At the level of a mean-field microkinetic model on r2SCAN+rVV10//rev-vdW-DF2 (worse than guessing on published processes), thermal atomic layer deposition of Co on Co(0001) using Co(iPr-amd)2 followed by O₂ (doses: 10 Pa for 2 s then 100 Pa for 10 s, with 5 s purges, iPr-amd: N,N'-diisopropylacetamidinate) (remark: this model missed its lab check; the growth of metal is probably false, as such processes give oxides; the precursor already loosens a ligand as it lands; the model has no sink for the precursor's carbon, so any that stays limits growth; the precursor may be bound too weakly, as this method favours another spin; saturation is unsure, as dense layers rebuild the surface; no growth of Co, with solid Co3O4 favoured; that may be false, as this functional puts deposition too far uphill) shows a net Co growth per cycle (100 °C) of 0.00 atoms/nm² and a net Co growth per cycle (200 °C) of 0.00 atoms/nm².
According to a mean-field microkinetic model on optB88-vdW//rev-vdW-DF2 (worse than guessing on published processes), thermally activated (plasma-free) ALD of CoSi₂ on CoSi₂(110) exposing both Co and Si, half-cycles in the order Co(CO)₃(NO), SiH₃Cl (doses: 10 Pa for 2 s then 100 Pa for 10 s, with 5 s purges) (remark: this model missed its lab check; the model has no sink for the precursor's carbon, so any that stays limits growth; saturation is unsure, as dense layers rebuild the surface; no growth of CoSi2, with solid Si3N4 favoured; that may be false, as this functional puts deposition too far uphill) has a net Co growth per cycle (100 °C) of 0.00 atoms/nm², a net Si growth per cycle (100 °C) of 0.00 atoms/nm², a net Co growth per cycle (200 °C) of 0.00 atoms/nm², a net Si growth per cycle (200 °C) of 0.00 atoms/nm², a net Co growth per cycle (300 °C) of 0.00 atoms/nm² and a net Si growth per cycle (300 °C) of 0.00 atoms/nm².